Simulation summary

With r²SCAN+rVV10 with HSE06 band edges, we obtain for P-6m2 MoP(10-10) on F-43m GaP(110) (remark: this method failed a lab check: a barrier's change between two metals on one substrate) a φBn of 1.17 eV and a φBp of 1.05 eV.
Calculations on rhombohedral LaAlO3(10-14) contacted by TiAl(101) with r²SCAN+rVV10 with HSE06 band edges (remark: this method failed a lab check: a barrier's change between two metals on one substrate) yield a φBn of 0.929 eV and a φBp of 4.31 eV.
Calculations on Ga/CdTe(001) with r²SCAN with HSE06 band edges (remark: this method failed a lab check: a barrier's change between two contacts on one III–V crystal; this method failed a lab check: a barrier's change between two nitrides or other such compounds on Si or Ge) yield a φBn of 0.248 eV and a φBp of 0.995 eV.
With r²SCAN+rVV10 with HSE06 band edges, we obtain for Cs2S(100) contacted by Nb3Au(100) (remark: this method failed a lab check: a barrier's change between two metals on one substrate) a φBn of 1.20 eV and a φBp of 2.02 eV.
With r²SCAN+rVV10 with HSE06 band edges, we obtain for monolayer SnS on HfTe2 (remark: this method failed a lab check: a barrier's change between two contacts, against spectra) a φBn of 1.73 eV and a φBp of 0.406 eV.
Calculations on Pm-3m FeNi3(100) on P4/nmm BaHI(001) with r²SCAN+rVV10 with HSE06 band edges (remark: this method failed a lab check: a barrier's change between two metals on one substrate) yield a φBn of 1.21 eV and a φBp of 2.29 eV.
Calculations on P42/mnm TaO2(100) on R-3m Al4C3(0001) with r²SCAN+rVV10 with HSE06 band edges (remark: this method failed a lab check: a barrier's change between two metals on one substrate) yield a φBn of 0.318 eV and a φBp of 1.82 eV.
Calculations on NdNbO4(110) contacted by Mo3Te4(10-11) with r²SCAN+rVV10 with HSE06 band edges (remark: this method failed a lab check: a barrier's change between two metals on one substrate; 4f levels left out) yield a φBn of 3.29 eV and a φBp of 1.89 eV.
With r²SCAN+rVV10 with HSE06 band edges, we obtain for SrCaSn(101) contacted by NiSi(011) (remark: this method failed a lab check: a barrier's change between two metals on one substrate) a φBn of 0.158 eV and a φBp of 0.461 eV.
With r²SCAN+rVV10 with HSE06 band edges, we obtain for Cmcm ZrTe5(021) on C2/c SrGa4O7(001) (remark: this method failed a lab check: a barrier's change between two metals on one substrate) a φBn of 0.918 eV and a φBp of 3.46 eV.
Measurements on Pt on HfO2 find a Schottky barrier for electrons of 3.3 eV (film, from band gap minus valence band offset, XPS). With r²SCAN+rVV10 with HSE06 band edges, we obtain for the polar orthorhombic hafnia-structured HfO2(110)/Pt(111) interface a φBn of 3.49 eV.
With r²SCAN+rVV10 with HSE06 band edges, we obtain for Sr3GeO(010) contacted by PdCoO2(01-15) (remark: this method failed a lab check: a barrier's change between two metals on one substrate) a φBn of 0.898 eV and a φBp of -0.241 eV.
Calculations on Nb2O5(001) contacted by PtSe2(0001) with r²SCAN+rVV10 with HSE06 band edges (remark: this method failed a lab check: a barrier's change between two metals on one substrate) yield a φBn of 0.369 eV and a φBp of 3.74 eV.
With r²SCAN+rVV10 with HSE06 band edges, we obtain for monoclinic ZrO2(110) contacted by V2B3(111) (remark: this method failed a lab check: a barrier's change between two metals on one substrate) a φBn of 1.65 eV and a φBp of 3.56 eV.
Calculations on 1L-HfS2 on a Pd(100) electrode with r²SCAN+rVV10 with HSE06 band edges (remark: this method failed a lab check: a barrier's change between two contacts, against spectra) yield a φBn of 0.582 eV and a φBp of 1.47 eV.
With r²SCAN with HSE06 band edges, we obtain for Bi/BAs(001) (remark: this method failed a lab check: a barrier's change between two contacts on one III–V crystal; this method failed a lab check: a barrier's change between two nitrides or other such compounds on Si or Ge) a φBn of 1.31 eV and a φBp of 0.453 eV.
Calculations on Fm-3m Au(111) on P-3m1 HfS2(0001) with r²SCAN+rVV10 with HSE06 band edges (remark: this method failed a lab check: a barrier's change between two metals on one substrate) yield a φBn of 0.272 eV and a φBp of 1.57 eV.
Calculations on AgInS2(110) contacted by CuAl2(110), fit 2 with r²SCAN+rVV10 with HSE06 band edges (remark: this method failed a lab check: a barrier's change between two metals on one substrate) yield a φBn of -0.114 eV and a φBp of 1.57 eV.
With r²SCAN+rVV10 with HSE06 band edges, we obtain for BeS(100) contacted by InTe(100) (remark: this method failed a lab check: a barrier's change between two metals on one substrate) a φBn of 2.28 eV and a φBp of 1.79 eV.
Calculations on hexagonal MoS2(0001) contacted by LuIr2(111) with r²SCAN+rVV10 with HSE06 band edges (remark: this method failed a lab check: a barrier's change between two metals on one substrate) yield a φBn of 0.495 eV and a φBp of 0.951 eV.
Calculations on the HfGeO4(001)/Cu(001) interface with r²SCAN+rVV10 with HSE06 band edges yield a φBn of 1.72 eV.
Calculations on the Ca-terminated CaSnO3(010)/Ir(111) interface with r²SCAN+rVV10 with HSE06 band edges yield a φBn of 0.884 eV.
Calculations on Im-3m Nb(110) on C2/c Y2GeO5(20-1) with r²SCAN+rVV10 with HSE06 band edges (remark: this method failed a lab check: a barrier's change between two metals on one substrate) yield a φBn of 1.58 eV and a φBp of 4.28 eV.
Calculations on the ZrSiO4(101)/In(101) interface with r²SCAN+rVV10 with HSE06 band edges yield a φBn of 2.28 eV.
Calculations on monolayer SnO on Co(0001) with r²SCAN+rVV10 with HSE06 band edges (remark: this method failed a lab check: a barrier's change between two contacts, against spectra) yield a φBn of 1.56 eV and a φBp of 2.43 eV.
Calculations on MoSe2(0001) contacted by TiSe2(0001) with r²SCAN+rVV10 with HSE06 band edges (remark: this method failed a lab check: a barrier's change between two metals on one substrate) yield a φBn of 1.18 eV and a φBp of 0.219 eV.
With r²SCAN with HSE06 band edges, we obtain for MoSi2 on BeTe(001) (remark: this method failed a lab check: a barrier's change between two contacts on one III–V crystal; this method failed a lab check: a barrier's change between two nitrides or other such compounds on Si or Ge) a φBn of 2.16 eV and a φBp of 0.244 eV.
Calculations on Rb2O(111) contacted by ScAl3(100), fit 2 with r²SCAN+rVV10 with HSE06 band edges (remark: this method failed a lab check: a barrier's change between two metals on one substrate) yield a φBn of 2.02 eV and a φBp of 0.727 eV.
With r²SCAN with HSE06 band edges, we obtain for MoSi2 on GaAs(110) (remark: this method failed a lab check: a barrier's change between two contacts on one III–V crystal; this method failed a lab check: a barrier's change between two nitrides or other such compounds on Si or Ge) a φBn of 0.559 eV and a φBp of 0.667 eV.
With r²SCAN+rVV10 with HSE06 band edges, we obtain for Rh(111) on LaAlO3(11−20) (rhombohedral perovskite structure) a φBn of 2.09 eV.
Calculations on Zr5Ge3/SiGe(001) with r²SCAN with HSE06 band edges yield a φBn of 0.467 eV and a φBp of 0.568 eV.
With r²SCAN+rVV10 with HSE06 band edges, we obtain for Pm-3m AuZn(110) on F-43m CdTe(110) (remark: this method failed a lab check: a barrier's change between two metals on one substrate) a φBn of 0.312 eV and a φBp of 0.980 eV.